1. Tl2SbBr5 (C2): r2SCAN+rVV10 6s orbital population per Tl atom (occupied states) 2.0, mean energy of the filled thallium 6s states measured from the valence band edge -3.74 eV, 6p orbital population per Tl atom (occupied states) 0.8, 5s orbital population per Sb atom (occupied states) 1.9, mean energy of the filled antimony 5s states measured from the valence band edge -7.82 eV, 5p orbital population per Sb atom (occupied states) 2.2
2. K₃Fe₅(PO₄)₆ (C2/c): HSE06 hybrid DFT theoretical electronic band gap 3.36 eV
3. Cs₂LaCeS₄ (P-3m1): r2SCAN+rVV10 DOS effective mass md* of the conduction band 1.0 mₑ, conduction band effective density of states Nc at 300 K 2.7e+19 cm^-3, energy of the next same-spin conduction band above the lowest conduction band 0.12 eV, energy separation to the opposite-spin conduction band minimum 0.06 eV, hole effective mass mh* 40 mₑ, valence-band density-of-states effective mass 13 mₑ
4. Na₃RhH₆ (Pnma): r2SCAN meta-GGA main component Vzz of the EFG tensor at Rh 1.68 ×10²¹ V/m², EFG asymmetry parameter η at the Rh site 0.40